Relaxed structures from a DFT study of Fe on In's site in In3AlAs4 (P-43m)

They can include metastable forms and reference structures, such as a clean host or a free molecule. Learned potentials proposed many of the starting structures, and made any amorphous part.

A periodic cell (Al6As24FeIn17, net moment 5 μB), relaxed in HSE06:
48
Lattice="-5.9727 -5.9727 5.9727 -5.9727 5.9727 5.9727 -5.9727 0 -11.9455" pbc="T T T"
In -8.919 0.03 -8.956
As -7.299 1.523 -7.491
As -10.495 -1.416 -7.414
Al -11.946 -5.944 -5.951
In -8.988 -2.996 -5.955
Al -11.931 -0.019 -5.953
Al -5.969 0.028 -5.992
In -8.926 2.978 -5.993
As -7.409 -1.418 -4.564
As -10.617 -4.447 -4.453
As -13.267 -1.516 -4.46
As -10.496 1.434 -4.549
As -4.543 1.443 -4.537
Fe -11.944 -2.981 -2.983
In -14.897 -0.037 -2.99
In -8.989 -0.038 -2.984
In -2.984 0.005 -2.987
In -11.942 2.987 -2.987
In -5.984 2.989 -2.974
As -10.621 -1.512 -1.509
As -16.479 -1.415 -1.408
As -4.54 -1.435 -1.438
As -13.389 1.436 -1.424
As -7.421 1.409 -1.437
As -10.512 4.544 -1.427
In -8.987 -2.982 -0.032
Al -11.956 -0.017 -0.017
Al -5.97 0.001 0.001
In -8.956 2.979 0.001
As -13.391 -1.416 1.443
As -7.411 -1.44 1.413
As -10.512 1.413 1.42
As -4.536 1.435 1.438
As -7.401 4.535 1.439
In -5.955 -2.984 2.974
In -14.967 0.031 2.98
In -8.957 -0.012 2.987
In -11.948 2.988 2.964
In -5.963 2.988 3.008
As -7.397 -4.53 4.537
As -13.377 1.435 4.534
As -10.504 -1.438 4.56
As -7.399 1.412 4.553
In -8.927 -2.981 6.002
Al -11.946 0.001 5.975
In -8.959 2.979 5.968
As -10.492 1.41 7.409
As -7.402 4.541 7.399

A periodic cell (Al6As24FeIn17, charge -1, net moment 4 μB), relaxed in HSE06 with forces of up to 0.16 eV/Å left:
48
Lattice="-5.9727 -5.9727 5.9727 -5.9727 5.9727 5.9727 -5.9727 0 -11.9455" pbc="T T T"
In -8.91 0.022 -8.923
As -7.296 1.495 -7.482
As -10.506 -1.42 -7.404
Al -11.957 -0.013 -5.951
Al -6.004 0.013 -5.988
In -8.905 2.95 -6.007
In -9.008 -3.024 -5.942
As -10.497 1.437 -4.552
As -10.619 -4.474 -4.462
As -13.269 -1.495 -4.472
As -7.429 -1.431 -4.547
As -4.544 1.432 -4.546
Fe -11.945 -2.978 -2.984
In -5.992 -2.983 -2.994
In -14.881 -0.036 -3.015
In -9.005 -0.037 -2.959
In -2.985 0.011 -2.987
In -11.942 2.984 -2.987
As -10.619 -1.493 -1.5
As -16.457 -1.427 -1.425
As -4.543 -1.431 -1.434
As -13.387 1.437 -1.421
As -7.41 1.419 -1.438
As -10.513 4.544 -1.423
In -9.006 -2.958 -0.044
Al -17.884 0.015 0.017
Al -11.93 -0.013 -0.019
Al -5.967 0.01 0.008
In -8.956 2.982 -0.002
As -13.381 -1.42 1.433
As -7.41 -1.439 1.416
As -10.514 1.431 1.436
As -4.515 1.43 1.438
As -7.399 4.54 1.436
In -14.977 0.023 2.948
In -11.95 -2.982 2.987
In -5.963 -2.982 2.987
In -8.957 -0.007 2.986
In -5.947 2.991 2.995
As -7.396 -4.541 4.546
As -13.399 1.429 4.535
As -7.398 1.43 4.538
As -10.505 -1.437 4.558
In -8.909 -2.958 6.013
Al -11.949 0.01 5.968
In -8.958 2.982 5.972
As -10.504 1.42 7.41
As -7.401 4.543 7.396

A periodic cell (Al6As24FeIn17, charge +3, net moment 2 μB), relaxed in HSE06:
48
Lattice="-5.9727 -5.9727 5.9727 -5.9727 5.9727 5.9727 -5.9727 0 -11.9455" pbc="T T T"
As -7.274 1.537 -7.469
As -10.47 -1.396 -7.442
As -10.521 4.548 -7.368
In -8.991 -2.978 -5.982
Al -11.888 0 -5.992
Al -5.93 0.017 -5.975
In -8.92 3.004 -5.965
As -7.4 -1.429 -4.572
As -10.66 -4.429 -4.465
As -13.204 -1.536 -4.485
As -10.497 1.43 -4.543
As -4.561 1.463 -4.521
Fe -11.947 -2.981 -2.979
In -14.922 -0.047 -2.956
In -8.964 -0.046 -3.014
In -2.988 -0.001 -2.989
In -11.94 2.984 -2.988
In -6.008 2.985 -2.955
As -10.685 -1.533 -1.483
As -4.533 -1.428 -1.435
As -13.383 1.431 -1.428
As -7.439 1.383 -1.421
As -10.521 4.536 -1.42
In -8.958 -3.005 -0.003
Al -11.993 0 0.021
Al -5.959 -0.009 -0.006
Al -0.042 0.015 0.007
In -8.943 2.972 0.012
As -7.406 -1.426 1.41
As -10.51 1.41 1.413
As -4.549 1.449 1.43
As -7.404 4.546 1.439
As -13.418 -1.388 1.476
In -2.933 0.046 2.925
In -5.931 -2.992 2.95
In -8.954 -0.018 2.982
In -14.979 0.052 3.045
In -11.926 2.982 2.965
In -5.981 2.982 3.004
As -7.38 -4.512 4.522
As -13.365 1.453 4.542
As -10.511 -1.418 4.558
As -7.396 1.405 4.556
In -8.962 -3.007 5.966
Al -11.957 -0.005 5.979
In -8.965 2.966 5.953
As -10.471 1.381 7.392
As -7.396 4.528 7.394

A periodic cell (Al6As24FeIn17, charge -2, net moment 3 μB), relaxed in HSE06 with forces of up to 0.20 eV/Å left:
48
Lattice="-5.9727 -5.9727 5.9727 -5.9727 5.9727 5.9727 -5.9727 0 -11.9455" pbc="T T T"
In -8.894 0.037 -8.888
As -7.262 1.53 -7.509
As -10.506 -1.419 -7.394
Al -6.029 0.021 -5.998
In -8.891 2.92 -6.019
In -9.022 -3.052 -5.93
Al -11.975 -0.028 -5.932
As -4.542 1.428 -4.555
As -7.44 -1.431 -4.548
As -10.502 1.434 -4.549
As -10.651 -4.441 -4.436
As -13.236 -1.532 -4.441
Fe -11.942 -2.98 -2.988
In -6.005 -2.982 -2.993
In -14.858 -0.055 -3.036
In -2.985 0.014 -2.987
In -11.943 2.982 -2.986
In -9.028 -0.055 -2.939
As -10.652 -1.531 -1.532
As -16.445 -1.429 -1.424
As -4.546 -1.431 -1.431
As -13.382 1.432 -1.423
As -7.408 1.421 -1.442
As -10.515 4.554 -1.428
In -9.023 -2.93 -0.058
Al -17.859 0.022 0.028
Al -11.912 -0.029 -0.038
Al -5.966 0.018 0.016
In -8.96 2.985 -0.009
As -13.382 -1.421 1.422
As -7.407 -1.44 1.422
As -1.427 -1.42 1.429
As -10.518 1.434 1.434
As -4.501 1.429 1.437
As -7.396 4.54 1.434
In -14.993 0.037 2.914
In -11.951 -2.982 2.973
In -5.963 -2.982 3
In -8.957 0 2.987
In -5.934 2.991 2.995
As -13.413 1.428 4.536
As -7.395 1.434 4.539
As -7.399 -4.546 4.555
As -10.51 -1.438 4.553
In -8.892 -2.93 6.028
Al -11.951 0.018 5.961
In -8.954 2.985 5.981
As -10.506 1.421 7.415

A periodic cell (Al6As24FeIn17, charge +2, net moment 3 μB), relaxed in HSE06:
48
Lattice="-5.9727 -5.9727 5.9727 -5.9727 5.9727 5.9727 -5.9727 0 -11.9455" pbc="T T T"
As -7.29 1.531 -7.455
As -10.481 -1.392 -7.419
Al -11.935 -5.957 -5.978
In -8.985 -2.979 -5.972
Al -11.915 -0.002 -5.973
Al -5.921 0.02 -5.976
In -8.937 2.999 -5.972
As -7.403 -1.418 -4.567
As -13.353 4.541 -4.559
As -10.637 -4.447 -4.46
As -13.265 -1.51 -4.471
As -10.511 1.436 -4.535
As -4.544 1.451 -4.519
Fe -11.947 -2.999 -3.004
In -14.897 -0.037 -2.984
In -8.983 -0.048 -3.011
In -2.971 0.001 -2.987
In -11.949 2.99 -2.968
In -6 2.98 -2.962
As -10.701 -1.522 -1.492
As -16.472 -1.425 -1.418
As -4.529 -1.429 -1.436
As -13.406 1.443 -1.422
As -7.442 1.385 -1.43
As -10.505 4.545 -1.426
In -8.968 -2.999 -0.012
Al -12.003 0.005 0.011
Al -5.968 -0.013 -0.008
In -8.947 2.969 0.014
As -7.421 -1.418 1.413
As -10.523 1.411 1.418
As -4.549 1.437 1.428
As -7.396 4.539 1.436
As -13.401 -1.414 1.471
In -5.944 -2.976 2.946
In -2.931 0.034 2.93
In -14.965 0.042 3.003
In -8.969 -0.011 2.992
In -11.934 2.989 2.973
In -5.969 2.98 3.005
As -7.367 -4.525 4.526
As -13.37 1.447 4.538
As -10.505 -1.444 4.57
As -7.402 1.409 4.552
In -8.928 -3.024 5.979
Al -11.942 0 5.984
In -8.959 2.974 5.965
As -10.481 1.409 7.408

A periodic cell (Al6As24FeIn17, charge +1, net moment 2 μB), relaxed in HSE06:
48
Lattice="-5.9727 -5.9727 5.9727 -5.9727 5.9727 5.9727 -5.9727 0 -11.9455" pbc="T T T"
In -8.877 0.065 -9
As -10.457 -1.393 -7.443
As -7.29 1.549 -7.427
As -10.496 4.532 -7.395
In -8.977 -2.993 -5.99
Al -11.891 -0.009 -5.984
Al -5.948 0.029 -5.96
In -8.938 2.991 -5.956
As -7.422 -1.426 -4.562
As -10.654 -4.435 -4.534
As -13.239 -1.533 -4.518
As -10.506 1.43 -4.529
As -4.55 1.449 -4.512
Fe -11.905 -2.996 -2.986
In -5.978 -2.981 -2.986
In -14.867 -0.072 -2.981
In -9.016 -0.073 -2.988
In -2.982 -0.002 -2.991
In -11.947 2.998 -2.981
In -6.011 2.986 -2.96
As -10.689 -1.514 -1.433
As -4.532 -1.437 -1.432
As -13.381 1.431 -1.432
As -7.449 1.381 -1.436
As -10.523 4.556 -1.423
In -8.985 -2.982 0.002
Al -11.988 0.011 0.035
Al -5.971 -0.011 -0.007
In -8.96 2.976 -0.003
As -7.408 -1.429 1.423
As -10.519 1.427 1.436
As -4.535 1.434 1.418
As -7.404 4.529 1.433
As -13.42 -1.394 1.479
In -5.934 -2.98 2.955
In -8.961 -0.008 2.992
In -15.008 0.073 2.998
In -5.962 2.976 2.988
As -7.381 -4.532 4.508
As -13.389 1.446 4.548
As -10.512 -1.439 4.558
As -7.392 1.409 4.556
Al -5.971 -5.96 5.943
In -8.925 -3.006 5.965
Al -11.949 -0.002 5.981
In -8.957 2.973 5.975
As -10.467 1.384 7.415
As -7.382 4.547 7.383

A periodic cell (Al6As24FeIn17, charge +1, net moment 4 μB), relaxed in HSE06 with forces of up to 0.11 eV/Å left:
48
Lattice="-5.9727 -5.9727 5.9727 -5.9727 5.9727 5.9727 -5.9727 0 -11.9455" pbc="T T T"
In -8.89 0.04 -8.981
As -7.277 1.525 -7.471
In -8.993 -2.986 -5.977
Al -11.905 -0.001 -5.984
Al -5.969 0.02 -5.964
In -8.919 2.984 -5.978
As -7.42 -1.433 -4.553
As -10.501 1.442 -4.551
As -10.636 -4.447 -4.474
As -13.236 -1.498 -4.48
As -4.561 1.434 -4.512
Fe -11.925 -2.986 -2.985
In -14.882 -0.048 -2.981
In -9.005 -0.041 -3
In -2.983 -0.007 -2.989
In -11.945 2.99 -2.984
In -6.005 2.988 -2.959
As -10.653 -1.497 -1.487
As -16.47 -1.428 -1.414
As -4.542 -1.433 -1.427
As -13.391 1.438 -1.422
As -7.437 1.395 -1.43
As -10.529 4.547 -1.412
In -9.001 -3 -0.002
Al -11.981 -0.002 0.011
Al -5.971 -0.005 0.004
In -8.959 2.974 0
As -7.418 -1.436 1.416
As -10.518 1.414 1.422
As -4.527 1.444 1.427
As -7.399 4.531 1.43
As -13.408 -1.401 1.467
In -5.938 -2.984 2.96
In -14.993 0.039 3.005
In -8.959 -0.005 2.99
In -11.944 2.983 2.978
In -5.963 2.979 2.996
As -7.382 -4.539 4.514
As -4.51 -1.4 4.505
As -13.387 1.449 4.544
As -7.394 1.415 4.548
As -10.502 -1.436 4.559
Al -5.966 -5.952 5.966
In -8.911 -2.999 5.977
Al -11.948 -0.004 5.975
In -8.957 2.97 5.969
As -10.482 1.398 7.404
As -7.386 4.546 7.385

A periodic cell (Al6As24FeIn17, net moment 5 μB), relaxed in DD-RSH-CAM:
48
Lattice="-5.9727 -5.9727 5.9727 -5.9727 5.9727 5.9727 -5.9727 0 -11.9455" pbc="T T T"
In -8.923 0.025 -8.957
As -7.31 1.509 -7.477
As -10.499 -1.413 -7.413
Al -11.946 -5.948 -5.955
In -8.984 -2.994 -5.961
Al -11.933 -0.015 -5.957
Al -5.969 0.024 -5.988
In -8.93 2.98 -5.988
As -7.406 -1.417 -4.565
As -10.5 1.432 -4.551
As -10.605 -4.462 -4.467
As -13.279 -1.501 -4.475
As -4.546 1.439 -4.538
Fe -11.944 -2.98 -2.984
In -14.902 -0.032 -2.991
In -8.984 -0.033 -2.983
In -2.984 0.004 -2.987
In -11.942 2.988 -2.987
In -5.984 2.988 -2.973
As -10.609 -1.498 -1.494
As -16.481 -1.414 -1.407
As -4.543 -1.432 -1.435
As -13.385 1.433 -1.422
As -7.416 1.408 -1.432
As -10.514 4.545 -1.422
In -8.982 -2.982 -0.026
Al -11.955 -0.013 -0.012
Al -5.969 0.001 0.001
In -8.955 2.98 0.002
As -13.387 -1.414 1.441
As -7.406 -1.436 1.412
As -10.512 1.412 1.42
As -4.539 1.433 1.435
As -7.398 4.538 1.436
In -5.956 -2.985 2.973
In -14.963 0.026 2.982
In -8.957 -0.014 2.987
In -11.947 2.988 2.965
In -5.964 2.988 3.008
As -7.395 -4.534 4.538
As -13.374 1.433 4.538
As -10.508 -1.434 4.562
As -7.399 1.411 4.553
In -8.932 -2.982 5.996
Al -11.947 0.001 5.975
In -8.96 2.979 5.967
As -10.497 1.408 7.404
As -7.4 4.542 7.395

A periodic cell (Al6As24FeIn17, charge -1, net moment 4 μB), relaxed in DD-RSH-CAM:
48
Lattice="-5.9727 -5.9727 5.9727 -5.9727 5.9727 5.9727 -5.9727 0 -11.9455" pbc="T T T"
In -8.916 0.018 -8.923
As -10.507 -1.423 -7.399
As -7.314 1.463 -7.447
Al -6.006 0.001 -5.973
In -8.914 2.945 -6.003
In -8.999 -3.028 -5.945
As -10.601 -4.507 -4.498
As -13.287 -1.464 -4.51
As -7.425 -1.438 -4.538
As -10.505 1.434 -4.548
As -4.545 1.427 -4.548
Fe -11.944 -2.979 -2.984
In -5.991 -2.983 -2.98
In -14.885 -0.034 -3.017
In -9.001 -0.034 -2.957
In -2.984 0.006 -2.987
In -11.942 2.985 -2.986
As -10.6 -1.462 -1.462
As -16.461 -1.435 -1.432
As -4.547 -1.425 -1.425
As -13.381 1.434 -1.425
As -7.404 1.421 -1.436
As -10.518 4.551 -1.423
In -9 -2.955 -0.033
Al -17.883 0.003 0.004
Al -11.931 -0.002 -0.007
Al -5.969 0.012 0.01
In -8.959 2.984 -0.004
As -13.379 -1.424 1.427
As -7.404 -1.435 1.422
As -10.521 1.438 1.44
As -4.515 1.427 1.43
As -7.395 4.545 1.426
In -14.971 0.019 2.948
In -11.948 -2.982 2.982
In -5.964 -2.983 2.991
In -8.957 -0.001 2.986
In -5.947 2.991 2.981
As -7.396 -4.547 4.547
As -13.399 1.426 4.543
As -7.392 1.438 4.533
As -10.511 -1.433 4.553
In -8.915 -2.955 6.004
Al -11.947 0.012 5.966
Al -5.984 -0.002 5.982
In -8.955 2.984 5.974
As -10.508 1.422 7.409
As -7.396 4.548 7.397

A periodic cell (Al6As24FeIn17, charge +3, net moment 2 μB), relaxed in DD-RSH-CAM:
48
Lattice="-5.9727 -5.9727 5.9727 -5.9727 5.9727 5.9727 -5.9727 0 -11.9455" pbc="T T T"
Al -5.994 0.009 -11.922
In -8.915 0.036 -8.999
As -7.298 1.501 -7.46
As -10.479 -1.395 -7.417
As -10.524 4.549 -7.37
In -9.003 -3.004 -5.968
Al -11.917 0.009 -5.988
Al -5.941 0.014 -5.987
In -8.911 2.984 -5.977
As -7.392 -1.426 -4.572
As -10.629 -4.472 -4.466
As -13.242 -1.493 -4.504
As -10.505 1.429 -4.55
As -4.563 1.453 -4.534
Fe -11.948 -2.972 -2.985
In -14.929 -0.042 -2.965
In -8.963 -0.044 -3.012
In -2.988 0.011 -2.987
In -11.941 2.978 -2.986
In -6 2.985 -2.971
As -10.647 -1.497 -1.466
As -4.535 -1.421 -1.433
As -13.376 1.427 -1.42
As -7.428 1.387 -1.419
As -10.519 4.538 -1.422
In -8.961 -2.984 -0.011
Al -11.97 -0.002 0.016
Al -5.956 -0.008 -0.002
In -8.944 2.97 0.011
As -7.395 -1.424 1.413
As -10.516 1.412 1.417
As -4.541 1.444 1.422
As -7.404 4.556 1.434
As -13.407 -1.394 1.459
In -5.938 -2.986 2.97
In -14.967 0.038 3.02
In -8.952 -0.018 2.983
In -11.928 2.973 2.973
In -5.978 2.979 2.995
As -7.372 -4.526 4.54
As -13.374 1.448 4.546
As -7.396 1.413 4.544
As -10.524 -1.415 4.554
In -8.958 -2.982 5.974
Al -11.961 0.001 5.976
In -8.963 2.965 5.956
As -10.486 1.389 7.391
As -7.398 4.529 7.397

A periodic cell (Al6As24FeIn17, charge -2, net moment 3 μB), relaxed in DD-RSH-CAM with forces of up to 0.12 eV/Å left:
48
Lattice="-5.9727 -5.9727 5.9727 -5.9727 5.9727 5.9727 -5.9727 0 -11.9455" pbc="T T T"
As -7.395 -1.421 -10.519
In -8.909 0.03 -8.906
As -10.503 -1.419 -7.391
As -7.298 1.47 -7.447
Al -6.011 0.001 -5.97
In -8.912 2.92 -6.007
In -9.003 -3.053 -5.942
As -10.617 -4.501 -4.494
As -13.282 -1.469 -4.506
As -7.432 -1.443 -4.54
As -10.508 1.426 -4.545
As -4.539 1.421 -4.549
Fe -11.945 -2.976 -2.987
In -5.998 -2.98 -2.98
In -14.885 -0.033 -3.031
In -2.985 -0.008 -2.986
In -11.941 2.979 -2.986
In -9 -0.037 -2.943
As -10.606 -1.469 -1.467
As -16.454 -1.439 -1.431
As -4.555 -1.425 -1.42
As -13.376 1.426 -1.427
As -7.397 1.432 -1.434
As -10.519 4.555 -1.425
In -9.004 -2.94 -0.039
Al -17.877 0.002 0.002
Al -11.919 -0.004 -0.01
Al -5.969 0.015 0.015
In -8.963 2.994 -0.006
As -13.385 -1.421 1.417
As -7.397 -1.437 1.424
As -10.516 1.439 1.445
As -4.508 1.426 1.43
As -7.389 4.545 1.425
In -14.976 0.028 2.931
In -11.947 -2.974 2.965
In -5.962 -2.978 3.006
In -8.958 -0.014 2.988
In -5.939 2.992 2.982
As -7.4 -4.554 4.547
As -13.405 1.425 4.542
As -7.395 1.44 4.528
As -10.521 -1.435 4.554
In -8.909 -2.943 6.007
Al -11.951 0.014 5.962
Al -5.994 -0.003 5.984
In -8.95 2.994 5.975
As -10.516 1.432 7.404

A periodic cell (Al6As24FeIn17, charge +2, net moment 3 μB), relaxed in DD-RSH-CAM:
48
Lattice="-5.9727 -5.9727 5.9727 -5.9727 5.9727 5.9727 -5.9727 0 -11.9455" pbc="T T T"
In -8.916 0.028 -8.998
As -10.493 -1.391 -7.408
As -7.305 1.501 -7.446
Al -11.929 -5.956 -5.973
In -8.985 -2.988 -5.965
Al -11.941 -0.006 -5.975
Al -5.932 0.016 -5.981
In -8.937 2.979 -5.979
As -7.396 -1.415 -4.563
As -13.352 4.55 -4.554
As -10.612 -4.472 -4.465
As -13.284 -1.491 -4.493
As -10.523 1.427 -4.54
As -4.546 1.444 -4.526
Fe -11.956 -2.99 -3.011
In -14.901 -0.039 -3
In -8.98 -0.045 -3.002
In -2.969 0.004 -2.985
In -11.948 2.983 -2.968
In -5.993 2.982 -2.972
As -10.659 -1.509 -1.473
As -16.479 -1.418 -1.418
As -4.53 -1.417 -1.429
As -13.405 1.438 -1.421
As -7.431 1.388 -1.426
As -10.503 4.542 -1.42
In -8.965 -2.987 -0.013
Al -11.988 0.001 -0.002
Al -5.964 -0.007 -0.002
In -8.947 2.967 0.014
As -7.41 -1.414 1.415
As -10.529 1.41 1.416
As -4.547 1.438 1.426
As -7.393 4.547 1.433
As -13.397 -1.414 1.455
In -5.944 -2.981 2.954
In -14.958 0.038 2.994
In -8.968 -0.011 2.988
In -11.934 2.984 2.978
In -5.968 2.977 3.005
As -7.367 -4.522 4.539
As -13.369 1.441 4.548
As -7.402 1.417 4.546
As -10.515 -1.432 4.566
In -8.936 -3.007 5.979
Al -11.942 0.003 5.982
In -8.958 2.973 5.966
As -10.491 1.413 7.404

A periodic cell (Al6As24FeIn17, charge +1, net moment 2 μB), relaxed in DD-RSH-CAM with forces of up to 0.12 eV/Å left:
48
Lattice="-5.9727 -5.9727 5.9727 -5.9727 5.9727 5.9727 -5.9727 0 -11.9455" pbc="T T T"
In -8.89 0.045 -8.994
As -10.472 -1.399 -7.423
As -7.323 1.493 -7.397
In -8.977 -3.007 -5.98
Al -11.906 0.006 -5.987
Al -5.947 0.011 -5.955
In -8.941 2.981 -5.959
As -7.418 -1.428 -4.556
As -13.351 4.549 -4.564
As -10.624 -4.478 -4.54
As -13.284 -1.479 -4.547
As -10.512 1.429 -4.526
As -4.546 1.441 -4.521
Fe -11.927 -2.995 -2.991
In -5.98 -2.981 -2.977
In -14.879 -0.054 -2.993
In -9.005 -0.064 -2.983
In -2.978 0 -2.989
In -11.947 2.998 -2.977
In -6.001 2.981 -2.969
As -10.657 -1.476 -1.416
As -16.467 -1.441 -1.43
As -4.536 -1.429 -1.427
As -13.38 1.431 -1.432
As -7.437 1.387 -1.432
As -10.517 4.558 -1.425
In -8.98 -2.977 -0.002
Al -11.979 0.02 0.033
Al -5.971 -0.009 -0.006
In -8.958 2.978 -0.001
As -7.406 -1.42 1.424
As -10.524 1.433 1.44
As -4.538 1.427 1.415
As -7.399 4.538 1.428
As -13.4 -1.406 1.467
In -5.943 -2.977 2.959
In -8.964 -0.003 2.992
In -14.99 0.056 2.981
In -5.96 2.979 2.978
As -7.373 -4.539 4.521
As -13.388 1.438 4.55
As -7.391 1.42 4.547
As -10.517 -1.435 4.56
In -8.926 -3.006 5.965
Al -11.95 0.003 5.98
In -8.956 2.977 5.975
As -10.483 1.398 7.41
Al -11.926 0.002 11.916

A periodic cell (Al6As24FeIn17, charge +1, net moment 4 μB), relaxed in DD-RSH-CAM:
48
Lattice="-5.9727 -5.9727 5.9727 -5.9727 5.9727 5.9727 -5.9727 0 -11.9455" pbc="T T T"
In -8.903 0.028 -8.968
As -7.302 1.508 -7.469
Al -11.928 -5.951 -5.972
In -8.99 -2.993 -5.974
Al -11.923 -0.008 -5.974
Al -5.984 0.023 -5.972
In -8.924 2.969 -5.981
As -7.415 -1.427 -4.551
As -10.51 1.439 -4.551
As -13.356 4.551 -4.559
As -10.606 -4.467 -4.482
As -13.269 -1.486 -4.49
As -4.562 1.43 -4.523
Fe -11.932 -2.989 -2.986
In -14.891 -0.039 -2.992
In -8.997 -0.034 -2.99
In -2.982 -0.004 -2.989
In -11.946 2.983 -2.979
In -6 2.983 -2.968
As -10.616 -1.483 -1.482
As -16.471 -1.42 -1.413
As -4.542 -1.425 -1.422
As -13.386 1.432 -1.417
As -7.422 1.402 -1.43
As -10.532 4.554 -1.408
In -8.995 -2.996 -0.003
Al -11.961 -0.011 -0.001
Al -5.969 0.001 0.005
In -8.959 2.969 -0.004
As -7.411 -1.427 1.416
As -10.524 1.418 1.421
As -4.527 1.439 1.427
As -7.397 4.54 1.426
As -13.398 -1.401 1.452
In -5.948 -2.984 2.968
In -14.978 0.028 2.997
In -8.96 -0.004 2.99
In -11.946 2.981 2.983
In -5.959 2.98 2.993
As -7.381 -4.542 4.524
As -4.523 -1.399 4.517
As -13.385 1.445 4.548
As -7.387 1.418 4.547
As -10.51 -1.431 4.557
In -8.918 -2.998 5.977
Al -11.948 0 5.972
In -8.952 2.967 5.969
As -10.496 1.409 7.402
